compound; system; functional; result
aqueous [ZrCl(OH)2(H2O)3]⁺ ion; distorted octahedral singlet complex; ωB97M-V/SMD//B3LYP-D4 with no outer waters; "Wiberg bond order from Zr to Cl 0.76; lowest Wiberg bond order from Zr to hydroxide 1.00; highest Wiberg bond order from Zr to hydroxide 1.02; lowest Wiberg bond order from Zr to water 0.32; highest Wiberg bond order from Zr to water 0.34"
aqueous [ZrCl3(H2O)4]⁺; pentagonal bipyramidal, singlet; ωB97M-V/SMD//B3LYP-D4 with no outer waters; "Wiberg bond order from Zr to Cl 0.80; lowest Wiberg bond order from Zr to water 0.34; highest Wiberg bond order from Zr to water 0.42"
aqueous [ZrCl(OH)(H2O)6]²⁺ ion; dodecahedral, S = 0; ωB97M-V/SMD//B3LYP-D4 with no outer waters; "Wiberg bond order from Zr to Cl 0.73; Wiberg bond order from Zr to hydroxide 0.96; lowest Wiberg bond order from Zr to water 0.29; highest Wiberg bond order from Zr to water 0.36"